{"formula": "amorphous In-Ga-Zn-O (In:Ga:Zn = 1:1:2)", "case": "O atom (bonded to 1 Ga and 3 Zn; 3.26 Å from the defect) at an O vacancy (charge +2; the missing O was bonded to 4 Zn; nearest metals Zn at 2.2 Å, Zn at 2.5 Å, Zn at 2.6 Å, Ga at 3.3 Å and Ga at 3.6 Å)", "xc": "HSE06 on r²SCAN geometries", "remark": "such values missed their lab check; a learned potential made the glass", "¹⁷O quadrupolar coupling constant C_Q [MHz]": 2.99}
{"formula": "amorphous gallium zinc oxide with an atomic Ga:Zn ratio of 1:2", "case": "O atom (bonded to 1 Ga and 2 Zn; 2.22 Å from the defect) at interstitial H (charge +1; as a hydroxyl; nearest metals Zn at 2.5 Å, Ga at 2.5 Å, Zn at 2.6 Å, Zn at 2.9 Å and Zn at 3.1 Å)", "xc": "LAK on r²SCAN geometries", "remark": "such values missed their lab check; a learned potential made the glass", "¹⁷O quadrupolar coupling constant C_Q [MHz]": -3.95}
{"formula": "amorphous gallium zinc oxide with an atomic Ga:Zn ratio of 1:1", "case": "O atom (bonded to 1 Ga and 2 Zn; 3.09 Å from the defect) at interstitial H (charge -1; as H on metal; nearest metals Zn at 1.6 Å, Zn at 1.8 Å, Ga at 2.8 Å, Zn at 2.9 Å and Zn at 2.9 Å)", "xc": "LAK on r²SCAN geometries", "remark": "such values missed their lab check; a learned potential made the glass; usually not the lowest form at this charge", "¹⁷O quadrupolar coupling constant C_Q [MHz]": 3.29}
{"formula": "amorphous In-Ga-Zn-O (In:Ga:Zn = 1:4:1)", "case": "O atom (bonded to 1 In, 2 Ga and 1 Zn; 3.51 Å from the defect) at interstitial H (charge +1; as a hydroxyl; nearest metals Ga at 2.2 Å, Zn at 2.4 Å, Ga at 2.7 Å, In at 2.8 Å and In at 2.9 Å)", "xc": "LAK on r²SCAN geometries", "remark": "such values missed their lab check; a learned potential made the glass; the sign means little, as η is near 1", "¹⁷O quadrupolar coupling constant C_Q [MHz]": 1.54}
{"formula": "amorphous In-Ga-Zn-O (In:Ga:Zn = 2:1:3)", "case": "O atom (bonded to 2 Ga and 1 Zn; 2.91 Å from the defect) at an O vacancy holding one H (charge -1; as H on metal; the missing O was bonded to 2 In and 2 Zn; nearest metals Zn at 1.7 Å, In at 1.8 Å, Zn at 2.0 Å, In at 2.4 Å and In at 3.5 Å)", "xc": "DFT (r2SCAN)", "remark": "such values missed their lab check; a learned potential made the glass; it may ionize in a larger cell; metals trap two of the electrons, and in HSE06 such forms are almost never as stable as charge +1", "¹⁷O quadrupolar coupling constant C_Q [MHz]": 4.64, "quadrupole asymmetry parameter η": 0.37}
{"formula": "amorphous In-Ga-Zn oxide (In:Ga:Zn = 3:2:1)", "case": "O atom (bonded to 2 In and 2 Ga; 2.76 Å from the defect) at an O vacancy holding one H (charge +1; as H on metal; the missing O was bonded to 2 In, 1 Ga and 1 Zn; nearest metals Ga at 1.9 Å, Zn at 2.1 Å, In at 2.3 Å, In at 2.7 Å and In at 3.2 Å)", "xc": "LAK on r²SCAN geometries", "remark": "such values missed their lab check; a learned potential made the glass", "¹⁷O quadrupolar coupling constant C_Q [MHz]": -2.19}
{"formula": "amorphous In-Ga-Zn-O (In:Ga:Zn = 1:1:4)", "case": "O atom (bonded to 4 Zn; 3.89 Å from the defect) at an O vacancy (charge +2; the missing O was bonded to 1 Ga and 2 Zn; nearest metals Zn at 2.1 Å, Zn at 2.3 Å, Ga at 2.9 Å, Zn at 3.1 Å and Zn at 3.2 Å)", "xc": "HSE06 on r²SCAN geometries", "remark": "such values missed their lab check; a learned potential made the glass; the sign means little, as η is near 1", "¹⁷O quadrupolar coupling constant C_Q [MHz]": 2.41}
{"formula": "Ga2O3 in the amorphous phase", "case": "O atom (of a hydroxyl; neighbours Ga at 1.88 Å (which has 4 O), Ga at 1.96 Å (5 O); H at 0.982 Å; 0.98 Å from the defect) at interstitial H (charge +1; as a hydroxyl; nearest metals Ga at 2.5 Å, Ga at 2.5 Å, Ga at 2.7 Å, Ga at 2.9 Å and Ga at 3.1 Å)", "xc": "HSE06 on r²SCAN geometries", "remark": "such values missed their lab check; a learned potential made the glass", "¹⁷O quadrupolar coupling constant C_Q [MHz]": 8.21, "quadrupole asymmetry parameter η": 0.38}
{"formula": "amorphous gallium zinc oxide with an atomic Ga:Zn ratio of 2:1", "case": "O atom (bonded to 1 Ga and 2 Zn; 3.69 Å from the defect) at an O vacancy holding one H (charge +1; as H on metal; the missing O was bonded to 2 Ga and 1 Zn; nearest metals Ga at 1.6 Å, Zn at 1.9 Å, Ga at 2.1 Å, Zn at 3.4 Å and Zn at 3.7 Å)", "xc": "LAK on r²SCAN geometries", "remark": "such values missed their lab check; a learned potential made the glass", "¹⁷O quadrupolar coupling constant C_Q [MHz]": 6.22}
{"formula": "amorphous In-Ga-Zn oxide (In:Ga:Zn = 3:1:2)", "case": "O atom (bonded to 2 In and 1 Ga; 3.32 Å from the defect) at an O vacancy (charge 0; the missing O was bonded to 1 In and 2 Zn; nearest metals Zn at 1.7 Å, Zn at 1.8 Å, In at 1.8 Å, In at 3.2 Å and Ga at 3.5 Å)", "xc": "DFT (r2SCAN)", "remark": "such values missed their lab check; a learned potential made the glass", "¹⁷O quadrupolar coupling constant C_Q [MHz]": 4.67, "quadrupole asymmetry parameter η": 0.19}
{"formula": "amorphous gallium zinc oxide with an atomic Ga:Zn ratio of 1:5", "case": "O atom (bonded to 4 Zn; 2.70 Å from the defect) at interstitial H (charge -1; as H on metal; nearest metals Zn at 1.7 Å, Ga at 1.8 Å, Zn at 2.2 Å, Zn at 3.0 Å and Zn at 3.1 Å)", "xc": "LAK on r²SCAN geometries", "remark": "such values missed their lab check; a learned potential made the glass; usually not the lowest form at this charge; the sign means little, as η is near 1", "¹⁷O quadrupolar coupling constant C_Q [MHz]": -1.70}
{"formula": "amorphous In-Ga oxide (In:Ga = 2:1)", "case": "O atom (neighbours In at 2.11 Å (which has 6 O), In at 2.18 Å (4 O), In at 2.24 Å (5 O), In at 2.52 Å (7 O); 3.46 Å from the defect) at an O vacancy holding one H (charge -1; as H on metal; the missing O was bonded to 2 In and 2 Ga; nearest metals In at 1.6 Å, In at 2.0 Å, Ga at 2.2 Å, Ga at 3.0 Å and Ga at 3.3 Å)", "xc": "DFT (r2SCAN)", "remark": "such values missed their lab check; a learned potential made the glass; it may ionize in a larger cell; metals trap two of the electrons, and in HSE06 such forms are almost never as stable as charge +1; includes a lasting rearrangement of the glass", "¹⁷O quadrupolar coupling constant C_Q [MHz]": 1.80, "quadrupole asymmetry parameter η": 0.85}
{"formula": "amorphous In-Zn oxide (In:Zn = 1:3)", "case": "O atom (bonded to 2 In and 1 Zn; 3.79 Å from the defect) at interstitial H (charge -1; as a hydroxyl; nearest metals Zn at 2.5 Å, Zn at 2.6 Å, Zn at 2.7 Å, Zn at 2.7 Å and In at 2.9 Å)", "xc": "LAK on r²SCAN geometries", "remark": "such values missed their lab check; a learned potential made the glass; it may ionize in a larger cell; metals trap two of the electrons, and in HSE06 such forms are almost never as stable as charge +1; includes a lasting rearrangement of the glass", "¹⁷O quadrupolar coupling constant C_Q [MHz]": 4.31}
{"formula": "amorphous In-Ga-Zn oxide (In:Ga:Zn = 4:1:1)", "case": "O atom (bonded to 4 In; 2.53 Å from the defect) at interstitial H (charge -1; as H on metal; nearest metals In at 1.8 Å, Zn at 2.0 Å, In at 2.6 Å, Ga at 3.0 Å and Ga at 3.2 Å)", "xc": "DFT (r2SCAN)", "remark": "such values missed their lab check; a learned potential made the glass; usually not the lowest form at this charge", "¹⁷O quadrupolar coupling constant C_Q [MHz]": 1.86, "quadrupole asymmetry parameter η": 0.63}
{"formula": "InGaZnO4 in the amorphous phase", "case": "O atom (bonded to 3 Ga; 2.90 Å from the defect) at interstitial H (charge -1; as H on metal; nearest metals Ga at 1.7 Å, Zn at 1.7 Å, Zn at 2.7 Å, Ga at 3.3 Å and Ga at 3.3 Å)", "xc": "HSE06 on r²SCAN geometries", "remark": "such values missed their lab check; a learned potential made the glass; usually not the lowest form at this charge; includes a lasting rearrangement of the glass", "¹⁷O quadrupolar coupling constant C_Q [MHz]": 3.78}
{"formula": "amorphous In-Ga-Zn-O (In:Ga:Zn = 2:3:1)", "case": "O atom (bonded to 2 In and 2 Ga; to 1 In and 2 Ga without the defect; 3.32 Å from the defect) at interstitial H (charge -1; as a hydroxyl; nearest metals Zn at 2.3 Å, Zn at 2.4 Å, In at 2.6 Å, Ga at 2.6 Å and Ga at 2.7 Å)", "xc": "HSE06 on r²SCAN geometries", "remark": "such values missed their lab check; a learned potential made the glass; metals trap two of the electrons, and in HSE06 such forms are almost never as stable as charge +1; includes a lasting rearrangement of the glass", "¹⁷O quadrupolar coupling constant C_Q [MHz]": -1.11}